MgCo3Ga2 [P4/mmm]
functional: r2SCAN
bulk modulus: 109 GPa

CaLa2NbO6 [R-3]
functional: r2SCAN
field gradient Vzz (O): 1.38 ×10²¹ V/m²
field gradient's asymmetry (O): 0.82
quadrupole coupling size (O): 0.856 MHz
highest NQR line (O): 0.233 MHz

Au3Sn2 [Fdd2]
functional: r2SCAN
volume: 21.1 Å³ per atom

Fe4CoIr [C2/m]
functional: r2SCAN
calculated band gap with spin-orbit coupling: 0.00 eV

ZrRh2Si2 [I4/mmm]
functional: r2SCAN
bulk modulus: 203 GPa

CaCO3 [P-1]
functional: HSE06
calculated least direct gap: 7.04 eV
calculated band gap with spin-orbit coupling: 6.82 eV

MgAgAl [Imma]
functional: r2SCAN
nearest neighbours (Ag–Al): 2.66 Å
nearest neighbours (Mg–Al): 3.08 Å

Sc2InIrO8 [Cmmm], 193Ir Mössbauer spectrum
functional: r2SCAN
isomer shift against Ir metal (Ir): 1.45 mm/s

Sr2Cu3AuAl4 [P-4m2]
functional: r2SCAN
resistivity times mean free path along worst axis: 26.2 ×10⁻¹⁶ Ω m²

BaRu2Si2 [Fddd]
functional: r2SCAN
electrons per atom (filled shells, Ba 5p): 6.0
band centre from the Fermi level (filled shells, Ba 5p): -13.17 eV
electrons per atom (filled shells, Ru 4d): 7.7
band centre from the Fermi level (filled shells, Ru 4d): -2.32 eV
electrons per atom (filled shells, Si 3p): 2.8
band centre from the Fermi level (filled shells, Si 3p): -3.06 eV

Ta3VW6 [P2_1/m]
functional: r2SCAN
states at Fermi level with spin-orbit coupling: 0.50 per eV per atom
cohesive energy with spin-orbit coupling: 7.36 eV/atom

KBiGeS3 [P21/m]
functional: r²SCAN+rVV10
hole mass (along b): 0.34 m_e
hole mass (along [101]): 3.4 m_e
hole mass (at 16° from [10−1]): 20 m_e

Cr3B7O13F [F-43c]
functional: r²SCAN+U
electron density of states mass: 21 m_e
effective density of conduction states at 300 K: 2.5e+21 per cm³
distance to the next conduction band of its spin: 0.00 eV
hole density of states mass: 33 m_e
effective density of valence states at 300 K: 4.8e+21 per cm³
distance to the next valence band of its spin: 0.00 eV

AsP [P-3m1]
functional: r²SCAN+rVV10
field gradient Vzz (As): -12.6 ×10²¹ V/m²
field gradient's asymmetry (As): 0.00
quadrupole coupling size (As): 94.5 MHz
highest NQR line (As): 47.3 MHz
field gradient Vzz (P): -5.60 ×10²¹ V/m²
field gradient's asymmetry (P): 0.00

Ba3Sr3Mg2 [Immm]
functional: r2SCAN
elastic constant (C11): 23.0 GPa
elastic constant (C12): 5.0 GPa
elastic constant (C13): 9.2 GPa
elastic constant (C22): 23.2 GPa
elastic constant (C23): 9.9 GPa
elastic constant (C33): 19.2 GPa

Co3InSn2 [P6/mmm]
functional: r2SCAN
colour CIELAB (L*): 75
colour CIELAB (a*): 0.00
colour CIELAB (b*): 3
colour CIELAB (C*): 3

B-type Tb2Si2O7
functional: r²SCAN shifted to the HSE06 gap
remark: 4f levels left out
onset of direct absorption at 1 per μm: 6.93 eV
calculated onset above band gap: 0.47 eV
onset of direct absorption at 10 per μm: 7.64 eV
direct absorption at 589 nm: 0.00 per μm
efficiency of an ideal solar cell 0.5 μm thick by direct absorption: 0.0 %

NiPd3Sb2 [Cmc2_1]
functional: r2SCAN
states at the Fermi level per eV per atom of its element (Ni 3d): 0.29
states at the Fermi level per eV per atom of its element (Pd 4d): 0.16
states at the Fermi level per eV per atom of its element (Sb 5s): 0.053
states at the Fermi level per eV per atom of its element (Sb 5p): 0.28

MoNi [P2_1/m]
functional: r2SCAN
interband ε2 (3 eV): 28
interband ε2 (5 eV): 12

Mn3N2 [R-3c]
functional: HSE06
calculated least direct gap: 0.30 eV

MgGa2SnAs4 [I-42m]
functional: r²SCAN+rVV10
bulk modulus: 64 GPa

Ca2ZnGa2 [C2/m]
functional: r2SCAN
volume: 22.9 Å³ per atom

Ni13Ga3Ge6 [P3_121]
functional: r2SCAN
mean Bader charge (Ni): -0.15 e
mean Bader charge (Ga): 0.39 e
mean Bader charge (Ge): 0.13 e

RaFe2S4 [I4/m]
functional: r2SCAN
mean Bader basin volume (Ra): 31.5 Å³
mean Bader basin volume (Fe): 11.2 Å³
mean Bader basin volume (S): 28.0 Å³

ScNiIrSn [F-43m]
functional: r2SCAN
bulk modulus: 166 GPa

V2CTe2 [P-3m1]
functional: r²SCAN+rVV10
volume: 17.4 Å³ per atom

RuSe2Br6 [C2/m]
functional: r²SCAN+rVV10
field gradient Vzz (Ru): -9.97 ×10²¹ V/m²
field gradient's asymmetry (Ru): 0.05
quadrupole coupling size (Ru): 111 MHz
highest NQR line (Ru): 33.3 MHz
field gradient Vzz (Se): -65.4 ×10²¹ V/m²
field gradient's asymmetry (Se): 0.24

Sc6Ni5Ga [Cmmm]
functional: r2SCAN
plasma frequency: 5.01 eV
rms Fermi velocity: 4.72 ×10⁵ m/s
resistivity times mean free path: 9.63 ×10⁻¹⁶ Ω m²
lowest plasma frequency: 4.71 eV
highest plasma frequency: 5.18 eV
resistivity times mean free path along best axis: 8.95 ×10⁻¹⁶ Ω m²

Na3Pb2NpS6 [C2/m], 237Np Mössbauer spectrum
functional: r2SCAN
isomer shift against NpAl2 (Np): -19 mm/s

Ni5AlAs2 [Immm]
functional: r2SCAN
interband ε2 (3 eV): 9.7
interband ε2 (5 eV): 9.4

LiTeO2Cl [P2_1/m]
functional: r²SCAN+rVV10
electrons per atom (filled shells, O 2p): 5.0
band centre from the valence band top (filled shells, O 2p): -3.03 eV

Dy6SeO12 [R-3]
functional: r²SCAN shifted to the HSE06 gap
refractive index at long wavelengths: 1.95
electronic permittivity: 3.80
refractive index at 589 nm: 1.98
birefringence at long wavelengths: 0.005
birefringence at 589 nm: 0.001
Abbe number: 40